When the reaction HI* → H* + I* on Ru(0001) precovered with 1.3 dmbd per nm² (1.59 nm² cell, dmbd: 2,3-dimethylbutadiene) is calculated with optB88-vdW//rev-vdW-DF2 (remark: not checked against measurements), the energy of reaction with all species adsorbed separately is -2.13 eV.
We ran r2SCAN+rVV10//rev-vdW-DF2 on the surface reaction CN* → C* + N* over the Al-terminated (10-11) plane of Ni2Al3 (remark: not checked against measurements) and found that its energy of reaction with all species adsorbed separately is -2.26 eV.
When the reaction of adsorbed cyclo[C(CH)CHCHCHCH] with adsorbed O to adsorbed cyclo[C(C)CHCHCHCH] and OH on Rh(100) is calculated with r2SCAN+rVV10//rev-vdW-DF2 (remark: not checked against measurements), the energy of reaction with all species adsorbed separately is -0.14 eV.
We ran rev-vdW-DF2//r2SCAN+rVV10 on the etch step *SH + *SH → *S + H2S(g) (H2S forming from SH and a neighbouring SH; once the site has reacted with 2 HBr) on bare zinc-blende ZnS(110) (1.22 nm² cell) (remark: not checked against measurements; the initial surface may have a lower form) and found that its ΔE_rxn (to separated products) is 0.97 eV and its reaction energy excluding product desorption is 0.04 eV.
We ran RPBE//rev-vdW-DF2 on the reaction Si(CH3)3(OC(CH3)(CHC(CH3)(O)))* → Si(CH3)2(OC(CH3)(CHC(CH3)(O)))* + CH3* on Pt(111) (remark: not checked against measurements) and found that its energy of reaction with all species adsorbed separately is -0.70 eV.
When the reaction N-H* + N-Ga(NH2)2* → (N)2Ga(NH2)* + NH3 (condensation; following N-H* + GaMe3 → N-GaMe2* + CH4 and then N-GaMe2* + NH3 → N-GaMe(NH2)* + CH4 and then N-GaMe(NH2)* + NH3 → N-Ga(NH2)2* + CH4; the grafted Ga is bonded to one N and one NH2 of the surface) on β-Si3N4(0001) with 6.0 NH2 and 6.0 NH per nm² (1.50 nm² cell) is calculated with rev-vdW-DF2//r2SCAN+rVV10 (remark: not checked against measurements), the reaction energy ΔE with the products at infinite separation is 0.88 eV, the ΔE_rxn to the separated products at the best site found is 0.36 eV, the surface reaction energy before desorption of the gaseous product is 0.11 eV and the desorption energy of the gas-phase product is 0.77 eV.
We ran rev-vdW-DF2//r2SCAN+rVV10 on the etch step (*Ge)(*Si)GeH2 + H(g) → (*Ge)GeH3 + *Si• (H• breaking the Ge-Si back bond, from the Ge side; once the site has reacted with 1 H2) on (100) surface of Si0.5Ge0.5 in the 2×1 reconstruction with one H at each end of every dimer (at a site with one Ge that starts bonded to H at 1.53, H at 1.54, Si at 2.39 and Ge at 2.43 Å, whose 2.39 Å bond breaks, 1.22 nm² cell) (remark: not checked against measurements; one random arrangement of the alloy) and found that its product energy minus the sum of the isolated reactant energies is -1.06 eV.
When the reaction Ir(CH2CHCHCH2)(Cp)* + O* → Ir(CH2CHCHCH2)* + cyclo[CH(O)CHCHCHCH]* on Ir(100) is calculated with optB88-vdW//rev-vdW-DF2 (remark: this method puts whole depositions too far uphill), the energy of reaction with all species adsorbed separately is -3.62 eV.